Simulation summary

r2SCAN meta-GGA run on β-Ga2O3, point defect Si_O, 4i Wyckoff site, 3 Ga neighbours, mean distance 1.87 Å finished: silicon Bader net charge at a total defect charge of +6 = 3.33 e
r2SCAN meta-GGA run on amorphous InGaZnO4 of low density (5.53 g/cm³), In atom (bonded to 5 O; 3.23 Å from the defect) at two interstitial H from a split H2 (charge 0; as one H on metal and a hydroxyl; the metals nearest to either H are Zn at 1.7 Å, Zn at 1.7 Å, Zn at 2.3 Å, Ga at 2.4 Å and Ga at 2.6 Å) (remark: not checked against measurements; a learned potential made the glass; with the core hole its sign may differ) finished: In 1s binding energy shift without final-state effects, relative to the In average in the defect-free film = 0.24 eV, initial-state In 1s core-level binding energy shift relative to the same atom in the defect-free structure = 0.33 eV
PBEsol on r2SCAN+rVV10 geometries run on a free-standing (100) film of 6 cation layers cut from rutile (P42/mnm) GeO2, 2×2 cell, with 3 HF taken up on each face per 51 Å² cell (remark: not checked against measurements) finished: E_surf (mean of both faces, relative to the crystal and free HF at 0 K) = -0.1 J/m², energy relative to bulk rutile (P42/mnm) and isolated HF at 0 K = -31.5 meV per cation, energy of adsorption on the initially bare film, per HF (negative when energetically favoured) = -1.216 eV
PBEsol ΔSCF on r2SCAN+rVV10 geometries run on clean (110) surface of tantalum, surface Ta atom (bonded to 10 Ta, and to 2 C and O of the adsorbate; level with the adsorbate-free surface's top heavy atom) beside the adsorbed product of the step W(CO)5* → W(CO)4* + CO* (earlier: W(CO)6 dissociates at its bond to CO), adsorbate coverage of 0.81 per nm² (remark: its lab check passed, but had no case like this; the product may have lower forms) finished: Ta 4f7/2 binding energy (referenced to the Fermi level, calibrated to one measured line) = 22.07 eV, E_B(Ta 4f7/2) − E_B(substrate Ta 4f7/2) = 0.50 eV